crystal; space group; case; functional; remark; result
Ti2FeNiSb2; R3m; (01-12) surface, ending in 2 Ti over FeNi and, on the other side, ending in 2 Sb over FeNi; DFT (r2SCAN); -; "surface energy γ̄ (mean of top and bottom surfaces) 1.86 J/m^2; isotropic part of the mean tensile surface stress 1.1 N/m"
Nd1 S2 Tl1; R-3m; thallium interstitial (Tl_i); r2SCAN+rVV10 with HSE06 band edges; "further charges may be stable; 4f levels left out"; "(1+/0) donor level above the valence band 1.41 eV; (1+/0) donor level below the conduction band 0.75 eV"